DFT results

When Sc2Ge2O7 (C2/m) is measured, the refractive index is 1.847.
Task: estimate the HSE06+BSE result for pyrochlore Sc$_2$Ge$_2$O$_7$.
Answer: binding energy of the lowest direct exciton 0.696 eV, energy of the lowest bright exciton 5.132 eV, reflectance at 589 nm 13.05 % and refractive index at 589 nm 2.131

Task: estimate the hybrid DFT (HSE06) result for CaLa13Zr2 in Amm2 (close pair).
Answer: density of states within about 0.4 eV of the Fermi level 1.213 states/eV per atom